Calculated properties

ordered ZrGe₀.₅Si₀.₅Te (space group P4̄m2, #115) was studied in r2SCAN+rVV10, where its real part of the dielectric constant at a wavelength of 633 nm equals 11 and its optical dielectric constant (imaginary part, 633 nm) equals 9.9. Within r2SCAN+U, Ni₃FeSn₂(PO₄)₆ (space group R3, #146) is found to have a DOS(E_F) (with SOC) of 0.25 per eV per atom. La₂TiRh₄As₃ (space group P4̄m2, #115) was studied in r2SCAN, where its formation energy per atom equals -1.06 eV/atom. Cs2RhSe2 (space group Immm) was studied in r2SCAN+rVV10, where its magnetic moment equals 0.20 μ_B/atom. Within r2SCAN, Cu₃O₂(AsO₄) (space group Cmc2₁, #36) is found to have a V_zz at the As nucleus of -3.01 ×10²¹ V/m², an asymmetry parameter of the electric field gradient at As of 0.87, an absolute value of eQV_zz/h at the arsenic nucleus of 22.6 MHz and a maximum arsenic nuclear quadrupole resonance (NQR) frequency of 12.7 MHz. Within r2SCAN shifted to the HSE06 gap, Lu3BiO3 (space group C2/m) is found to have a zero-frequency electronic refractive index of 3.09, an optical permittivity ε_opt of 9.55, an index of refraction at 589 nm of 2.98, a long-wavelength Δn of 0.894, a birefringence (λ = 589 nm) of 0.733 and a photon energy at which the direct absorption coefficient reaches 1 μm⁻¹ of 0.96 eV. Within r2SCAN+rVV10, La4AsN2Te2 (space group C2/m) is found to have an absolute value of eQV_zz/h at the nitrogen nucleus of 0.640 MHz, a maximum nitrogen nuclear quadrupole resonance (NQR) frequency of 0.588 MHz, a V_zz at the Te nucleus of 10.5 ×10²¹ V/m² and an asymmetry parameter of the electric field gradient at Te of 0.13. Ca6Au2N (space group P21/c) was studied in r2SCAN, where its DOS(E_F) (with SOC) equals 0.49 per eV per atom. NbRhPt₄ (space group C2/m, #12) was studied in r2SCAN, where its mean Bader basin volume V_Bader of Nb equals 11.6 Å^3, its mean Bader basin volume V_Bader of Rh equals 14.2 Å^3 and its mean Bader basin volume V_Bader of Pt equals 16.5 Å^3. Within r2SCAN, ErTl (space group Pm3̄m, #221) is found to have a mean Bader basin volume V_Bader of Er of 18.9 Å^3 and a mean Bader basin volume V_Bader of Tl of 33.3 Å^3. Within HSE06, Cu₂CrTi₃(PO₄)₆ (space group R3, #146) is found to have a largest absolute integrated magnetization in any Cr atomic sphere of 2.42 μB and a largest absolute integrated magnetization in any Cu atomic sphere of 0.53 μB. NaLiCe2S4 (space group Imma) was studied in r2SCAN, where its shortest Ce–S bond length equals 2.85 angstrom, its shortest Li–S bond length equals 2.91 angstrom and its shortest Na–S bond length equals 2.93 angstrom. Ta₂NiAl (space group P4mm, #99) was studied in r2SCAN, where its elastic modulus c11 equals 295 GPa, its elastic modulus c12 equals 133 GPa, its elastic modulus c13 equals 150 GPa, its elastic modulus c33 equals 282 GPa, its elastic modulus c44 equals 90.8 GPa and its elastic modulus c66 equals 26.7 GPa. Within r2SCAN, Sr₂Ca₂Au₃ (space group R3̄m, #166) is found to have a density of states at the Fermi energy of 0.79 per eV per atom. NaB₁₅ (space group I2₁2₁2₁, #24) was studied in r2SCAN, where its K/G equals 1.01, its speed of longitudinal sound waves equals 13.6 km/s, its shear wave velocity equals 8.90 km/s, its average acoustic velocity equals 9.76 km/s, its T_Debye equals 1478 K and its amorphous limit of the lattice thermal conductivity equals 4.5 W m-1 K-1. Within r2SCAN+rVV10, Ba3NI3 (space group C2/m) is found to have a shortest Ba–N bond length of 2.40 angstrom and a shortest Ba–I bond length of 3.49 angstrom. BaYAgTe₂Se (space group C2/m, #12) was studied in r2SCAN+rVV10, where its linear pressure coefficient of E_g equals -42.2 meV/GPa, its computed band-gap deformation potential dE_g/d ln V equals 1.75 eV, its computed direct-gap volume deformation potential a_V equals 0.45 eV and its bulk modulus B equals 41.5 GPa. Within r2SCAN, Sc₂ZrP₂ (space group P4/mbm, #127) is found to have an unscreened free-carrier plasma energy ħω_p of 2.62 eV, an unscreened plasma energy (minimum over polarisation directions) of 2.36 eV, a lowest volume plasmon energy E_p of 17.88 eV, a solar energy absorption of an opaque layer of 52 %, a visible light transmission (VLT) through a 10 nm film of 29 % and an energy width ΔE of the hyperbolic window of 0.00 eV. AgNiF₂ (space group R3̄m, #166) was studied in r2SCAN+U+rVV10, where its spontaneous magnetization equals 0.39 T and its spin polarization ratio at the Fermi level equals -7 %. Within r2SCAN+U, CdMn₂SnO₆ (space group R3, #146) is found to have a depth of the other spin channel's band edge below the valence band maximum of 1.53 eV and an opposite-spin conduction band edge above the CBM of 0.96 eV. K3CeY2S6 (space group C2/m) was studied in r2SCAN+rVV10, where its S 3p orbital occupancy per atom equals 4.9 and its band center ε_3p − E_VBM of occupied S states equals -3.25 eV. Within r2SCAN+U+rVV10, K2TlCrBr6 (space group P21/c) is found to have a V_zz at the K nucleus of -1.01 ×10²¹ V/m², an asymmetry parameter of the electric field gradient at K of 0.71, an absolute value of eQV_zz/h at the potassium nucleus of 1.47 MHz, a maximum potassium nuclear quadrupole resonance (NQR) frequency of 0.796 MHz, a V_zz at the Tl nucleus of 3.32 ×10²¹ V/m² and an asymmetry parameter of the electric field gradient at Tl of 0.57. Within r2SCAN+rVV10, K₂CrP₂S₇ (space group C2/m, #12) is found to have an electron effective mass of 9.80 mₑ. Ti3Pd2Al3 (space group Pmmm) was studied in r2SCAN, where its Ti 3d projected DOS at the Fermi level (states/eV per Ti atom) equals 0.96, its Pd 4d projected DOS at the Fermi level (states/eV per Pd atom) equals 0.22 and its Al 3p projected DOS at the Fermi level (states/eV per Al atom) equals 0.19. Within r2SCAN, Hf₂Pt₂InSb (space group I4̄2d, #122) is found to have a bulk modulus B_0 of 149 GPa. Sr2FeO3I (space group P4/nmm) was studied in r2SCAN+U+rVV10, where its largest sphere-integrated spin magnetic moment equals 3.76 μB. Within r2SCAN, RhPtAgSn (space group F4̄3m, #216) is found to have an ε″ (interband, 0.5 eV) of 33, an ε″ (interband, 0.75 eV) of 23, an ε″ (interband, 1 eV) of 19, an ε″ (interband, 1.25 eV) of 16, an ε″ (interband, 1.5 eV) of 15 and an ε″ (interband, 2 eV) of 13. Within r2SCAN, Ca₁₀V₃O₁₂(PO₄)₃F₂ (space group P6̄, #174) is found to have a hole effective mass along the c axis of 36 mₑ. Within r2SCAN, WMnNi₆ (space group P4/mmm, #123) is found to have a modulus of the Mn atomic spin moment with SO coupling of 3.81 μB. SrPdIO₆ (space group C2, #5) was studied in r2SCAN shifted to the HSE06 gap, where its zero-frequency electronic refractive index equals 2.06, its optical permittivity ε_opt equals 4.24, its index of refraction at 589 nm equals 2.19, its long-wavelength Δn equals 0.266, its birefringence (λ = 589 nm) equals 0.383 and its photon energy at which the direct absorption coefficient reaches 1 μm⁻¹ equals 2.50 eV. Li₈N₂Te (space group I4₁md, #109) was studied in r2SCAN, where its average net Bader charge per Li atom equals 0.85 e, its average net Bader charge per N atom equals -2.50 e and its average net Bader charge per Te atom equals -1.81 e. Within r2SCAN, ScMg2Hf (space group P4mm) is found to have a bulk modulus B_0 of 58 GPa.